Simulation summary

V₂KTeO₈ (#12) by r2SCAN => partial DOS of V 3d states at EF per eV and V atom 0.38, partial DOS of Te 5s states at EF per eV and Te atom 0.53, partial DOS of Te 5p states at EF per eV and Te atom 0.008, partial DOS of O 2p states at EF per eV and O atom 0.11
SnInIBr₄ (#12) by r2SCAN+rVV10 => dNN(In–Br) 2.51 angstrom, dNN(Sn–I) 2.95 angstrom
PtNi₁₄Mn (#38) by r2SCAN => closest Ni–Ni contact distance 2.44 angstrom, dNN(Mn–Ni) 2.50 angstrom, dNN(Ni–Pt) 2.50 angstrom
InHo₂ (#194) by r2SCAN => partial DOS of Ho 5d states at EF per eV and Ho atom 1.17, partial DOS of In 5s states at EF per eV and In atom 0.013, partial DOS of In 5p states at EF per eV and In atom 0.25
half-Heusler MgAuSn (F-43m) by r2SCAN => CIE 1976 lightness 59, a* 39, b* value -15, CIE 1976 a,b chroma 42
Cu₂C₂N₃H₂Cl₂ (#74) by HSE06 => computed band-gap energy 1.40 eV
Zr₂B (#160) by r2SCAN => average Bader volume of Zr 20.5 Å3, average Bader volume of B 10.1 Å3
Hf₆ScN₈ (#225) by r2SCAN => principal EFG component Vzz at the Sc site 0.00 ×10²¹ V/m², principal EFG component Vzz at the Hf site 6.19 ×10²¹ V/m², EFG asymmetry parameter η at the Hf site 0.95, Hf quadrupolar coupling magnitude 504 MHz, highest Hf NQR frequency 97.5 MHz